Calculated properties

[ωB97M-V with measured sublimation enthalpies] reaction W((CH3)3CN)2(N(CH3)2)2(g) → W(s) + 2 CH3C(CH2)CH3(g) + 2 CH3NCH2(g) + 2 H2(g) + N2(g) (remark: this method missed its lab check): reaction enthalpy ΔH at T = 298 K = 2.82 eV
[CCSD(T) with measured sublimation enthalpies] the reaction Ir(CH2CHCH2)3(g) + 21/2 O2(g) → Ir(s) + 9 CO2(g) + 9/2 H2(g) + 3 H2O(g): reaction enthalpy ΔH at T = 298 K = -46.30 eV
[CCSD(T) with measured sublimation enthalpies and rev-vdW-DF2's formation energy of the solid] MoSi₂(s) formation via Mo(CO)₆(g) + 2 SiH₃N(CH₃)₂(g) → MoSi₂(s) + 2 CH₃NCH₂(g) + 6 CO(g) + 4 H₂(g): reaction enthalpy ΔH at T = 298 K = 3.32 eV
[ωB97M(2) with measured sublimation enthalpies and rev-vdW-DF2's formation energy of the solid] reaction TiI4(g) + Si3H8(g) → TiSi2(s) + SiI4(g) + 4 H2(g) (remark: the same calculation in ωB97M-V missed its lab check): reaction enthalpy ΔH at T = 298 K = -0.83 eV
[ωB97M-V with measured sublimation enthalpies] reaction Ru(CH2CHCHCH2)(PhEt)(g) + 6 N2H4(g) → Ru(s) + 12 HCN(g) + 14 H2(g), PhEt: ethylbenzene (remark: this method missed its lab check): reaction enthalpy ΔH at T = 298 K = 9.62 eV
[CCSD(T) with measured sublimation enthalpies] reaction NiCp(NO)(g) + 11/2 O2(g) → Ni(s) + 5 CO2(g) + 3/2 H2(g) + NO(g) + H2O(g): reaction enthalpy ΔH at T = 298 K = -23.31 eV
[ωB97M-V with measured sublimation enthalpies and rev-vdW-DF2's formation energy of the solid] reaction Sc(Me-amd)Cp2(g) + Al(N(CH3)2)3(g) → ScAl(s) + 15/2 C2H2(g) + 5 HCN(g) + 17/2 H2(g), Me-amd: N,N'-dimethylacetamidinate (remark: this method missed its lab check): reaction enthalpy ΔH at T = 298 K = 28.06 eV
[ωB97M(2) with measured sublimation enthalpies and rev-vdW-DF2's formation energy of the solid] reaction Cu(hfac)2(g) + [Al(N(CH3)2)3]2(g) + 13/2 H2(g) → CuAl(s) + Al(N(CH3)2)2(hfac)(g) + 4 CH3NCH2(g) + CH3CCH(g) + C2H4(g) + 2 H2O(g) + 6 HF(g), hfac: hexafluoroacetylacetonate (remark: the same calculation in ωB97M-V missed its lab check): reaction enthalpy ΔH at T = 298 K = 1.77 eV
[ωB97M(2) with measured sublimation enthalpies and rev-vdW-DF2's formation energy of the solid] reaction Ni(dmap)2(g) + Si2H6(g) → NiSi2(s) + Hdmap(g) + CH3N(CH3)CH2C(CH3)O(g) + 3 H2(g), Hdmap: 1-dimethylamino-2-propanol, dmap: 1-dimethylamino-2-propoxide (remark: the same calculation in ωB97M-V missed its lab check): reaction enthalpy ΔH at T = 298 K = -0.74 eV
[ωB97M-V with measured sublimation enthalpies] reaction CoH(PF3)4(g) + 7/6 (CH3)2NNH2(g) → Co(s) + 4 PF3(g) + HCN(g) + 4/3 CH4(g) + 4/3 NH3(g) (remark: this method missed its lab check): reaction enthalpy ΔH at T = 298 K = -0.37 eV
[CCSD(T) with measured sublimation enthalpies and rev-vdW-DF2's formation energy of the solid] overall reaction 5 Mo(CO)₆(g) + 3 SiHCl₃(g) + 3 H₂(g) ⟶ Mo₅Si₃(s) + 30 CO(g) + 9 HCl(g): reaction enthalpy ΔH at T = 298 K = 16.14 eV
[ωB97M-V with measured sublimation enthalpies and rev-vdW-DF2's formation energy of the solid] reaction 3 MoH2Cp2(g) + 2 Si2Cl6(g) + 12 H2(g) → Mo3Si(s) + 3 SiCl4(g) + 15 C2H4(g) (remark: this method missed its lab check): reaction enthalpy ΔH at T = 298 K = -3.19 eV
[CCSD(T) with measured sublimation enthalpies] reaction Rh(EtCp)(CO)2(g) + 2 CH3OH(g) → Rh(s) + EtCpH(g) + 1/20 cyclo[C(CHCH3)CHCHCHCH](g) + 2 CO2(g) + 33/20 CH4(g), EtCpH: 1-ethylcyclopentadiene: reaction enthalpy ΔH at T = 298 K = -1.98 eV
[ωB97M(2) with measured sublimation enthalpies and rev-vdW-DF2's formation energy of the solid] the reaction Cu(hfac)(cod)(g) + 3 AlH3(N(CH3)3)(g) → CuAl2(s) + AlH2(hfac)(g) + cod(g) + 3 N(CH3)3(g) + 7/2 H2(g), cod: 1,5-cyclooctadiene, hfac: hexafluoroacetylacetonate (remark: the same calculation in ωB97M-V missed its lab check): reaction enthalpy ΔH at T = 298 K = -0.69 eV
[CCSD(T) with measured sublimation enthalpies and rev-vdW-DF2's formation energy of the solid] reaction RuCp2(g) + 17/7 Al(CH3)3(g) → RuAl(s) + 10/7 Al(CH3)2Cp(g) + CpH(g) + 1/2 H2(g) + 16/7 CH4(g): reaction enthalpy ΔH at T = 298 K = -1.42 eV
[ωB97M-V with measured sublimation enthalpies] the reaction Mo(CH2CHCH2)Cp(CO)2(g) + 1/5 NH3(g) → Mo(s) + 13/5 CH2CCH2(g) + 1/5 HCN(g) + 2 CO(g) (remark: this method missed its lab check): reaction enthalpy ΔH at T = 298 K = 4.11 eV
[ωB97M-V with measured sublimation enthalpies] reaction Cu(hfac)(cod)(g) + 1/2 chd(g) → Cu(s) + Hhfac(g) + cod(g) + 1/2 C6H6(g), Hhfac: hexafluoroacetylacetone (enol), chd: 1,3-cyclohexadiene, cod: 1,5-cyclooctadiene, hfac: hexafluoroacetylacetonate (remark: this method missed its lab check): reaction enthalpy ΔH at T = 298 K = -0.07 eV
[CCSD(T) with measured sublimation enthalpies] reaction Pt(acac)2(g) + 19 O3(g) → Pt(s) + 6 CO2(g) + 4 CO(g) + 19 O2(g) + 7 H2O(g), acac: acetylacetonate: reaction enthalpy ΔH at T = 298 K = -70.03 eV
[ωB97M(2) with measured sublimation enthalpies and rev-vdW-DF2's formation energy of the solid] reaction 2 Co(acac)3(g) + 11 Si2Cl6(g) → Co2Si(s) + 21 SiCl2(g) + 9 C2H2(g) + 12 CO(g) + 24 HCl(g), acac: acetylacetonate (remark: the same calculation in ωB97M-V missed its lab check): reaction enthalpy ΔH at T = 298 K = 81.81 eV
[CCSD(T) with measured sublimation enthalpies and rev-vdW-DF2's formation energy of the solid] reaction Sc(Me-amd)Cp2(g) + 3 [AlCl3]2(g) + 8 H2(g) → Al3Sc(s) + Al(Me-amd)Cl2(g) + 2 AlCp(g) + 16 HCl(g), Me-amd: N,N'-dimethylacetamidinate: reaction enthalpy ΔH at T = 298 K = 23.08 eV
[ωB97M(2) with measured sublimation enthalpies and rev-vdW-DF2's formation energy of the solid] net deposition reaction TaI₅ (g) + 3 Al(CH₃)₃ (g) -> Al₃Ta (s) + 2 C₂H₆ (g) + 5 CH₃I (g) (remark: the same calculation in ωB97M-V missed its lab check): reaction enthalpy ΔH at T = 298 K = 1.69 eV
[ωB97M(2) with measured sublimation enthalpies and rev-vdW-DF2's formation energy of the solid] the reaction Co(iPr-dad)2(g) + Si2H6(g) → CoSi2(s) + 2 iPr-dad(g) + 3 H2(g), iPr-dad: 1,4-diisopropyl-1,4-diazabutadiene (remark: the same calculation in ωB97M-V missed its lab check): reaction enthalpy ΔH at T = 298 K = -1.34 eV
[ωB97M-V with measured sublimation enthalpies and rev-vdW-DF2's formation energy of the solid] ScI₃(g) + 5/4 Si₂H₆(g) → ScSi(s) + 3/2 SiI₂(g) + 15/4 H₂(g) (remark: this method missed its lab check): reaction enthalpy ΔH at T = 298 K = 1.77 eV